Cd₂Zn₂Se₃Te (C2, #5), +1% biaxial strain in the (001) plane by B1WC => computed energy gap 1.50 eV
WRu2Pt (Amm2), -3% biaxial strain in the (001) plane by HSE12s => computed energy gap 0.00 eV
In₂Al₄N₃P₃ (P3m1, #156), on the lattice of In2Al4N3As3 by N12 => computed energy gap 0.00 eV
CaYSe₂ (R3̄m, #166) by HSE06 => computed energy gap 0.00 eV
Ge₈H₁₉AlCl₂N₂ (P2₁, #4) by LDA => computed energy gap 2.89 eV
CaPS3 (R-3) by PBEsol+D3(BJ) => computed energy gap 2.72 eV
RuCo2IrRh2Al6 (Pmm2), Pmm2 order with 17% unlike pairs by HSE06 => computed energy gap 0.00 eV
Nb₃Ru₅Co₄ (Pmmm, #47) by PBEsol => computed energy gap 0.00 eV
In₄Al₃Sb₇ (R3m, #160) by HSE06 => computed energy gap 0.88 eV
C₂Cl₁₆Si₆ (P1̄, #2), at 1.5 GPa by HSE06+D3(BJ) => computed energy gap 5.77 eV
BaSbAs2 (C2/m), at 1 GPa by PBEsol => computed energy gap 0.00 eV
VTi₄S₆Se₄ (P3m1, #156) by rVV10 => computed energy gap 0.00 eV
ST12 carbon by HSE06 => computed energy gap 6.27 eV; vs observed: C (diamond, Fd-3m): band gap = 5.6 eV
AgCu₈ (R3̄, #148) by LDA => computed energy gap 0.00 eV
As₂S₂Se (R3̄m, #166) by rev-vdW-DF2 => computed energy gap 0.63 eV; vs observed: As2S2Se (amorphous): optical gap = 1.79 eV (298 K, glass; edge at 15% transmission, 0.178 cm thick (absorption about 8 cm-1), optical transmission)
NaLaTi2O6 (P4/mmm) by r²SCAN => computed energy gap 2.41 eV